| compound | space group | system | theory | remark | atomic volume [A^3/atom] |
|---|---|---|---|---|---|
| LaLuV2O8 (lanthanum lutetium vanadium oxide) | I-4m2 | -2.4% isotropic strain within the (100) plane | GGA-PBEsol | - | 13.3 |
| SrMgS2 (strontium magnesium sulfide) | Pmmn | - | LDA | - | 22.2 |
| Co2Cu3In5 intermetallic | P3m1 | at p = 16 GPa | GGA-PBEsol | doubtful: the cells may be in different spin or electronic states, so their differences needn't come from the stated change | 14.9 |
| Sc2Ge2Te7 | C2/m | - | GGA-PBEsol | - | 33.2 |